| Crystal | System | Theory | Remark | out-of-plane component of the cation–anion relative polar displacement for cation layer 7 [Å] | out-of-plane component of the cation–anion relative polar displacement for cation layer 8 [Å] |
|---|---|---|---|---|---|
| TiN/Al0.67Sc0.33N/TiN stack in short circuit ((0001)-oriented wurtzite film, Ti-terminated (111) electrodes) | 8 cation planes thick, ordered alloy with zigzag chains of the rarer cation, rock-salt TiN strained to fit the film, abrupt single-domain model, with Mo in place of the metal of the electrode's first plane at its top interface, polarized away from the top interface, planes counted from the interface that the polarization points away from | r2SCAN+rVV10 | not checked against measurements; the electrode is strained by up to 5.6%; an electrode reconstructed | 0.52 | 0.55 |
| Mo(110)/wz-Al0.67Sc0.33N(0001)/Mo(110) heterostructure under short-circuit conditions | 8 cation planes thick, ordered alloy with zigzag chains of the rarer cation, bcc Mo strained to fit the film, single domain, with Y in place of all the outermost cations at its top interface, polarized away from the top interface, planes counted from the interface that the polarization points away from | r2SCAN+rVV10 | not checked against measurements | 0.55 | 0.59 |